First-principles data

HISS predicts that the Si–Si complex (Si_Hf–Si_Hf) in monoclinic hafnia [P21/c] (spin magnetic moments of 1 and 0 μB in charge states -1 and -2, respectively) (remark: one charge is never the lowest (negative U); the host also self-traps holes; such values missed their lab check) has a vertical emission energy if radiative (hole capture at charge -2) of 4.10 eV.
HSE predicts that a Bi substitutional on Ti (Bi_Ti) in anatase titania [I41/amd] (spin magnetic moments of 0 and 1 μB in charge states +1 and 0, respectively) (remark: one charge is never the lowest (negative U); the host also self-traps holes; such energies were too low in their lab check) has a vertical emission energy if radiative (hole capture at charge 0) of 1.89 eV.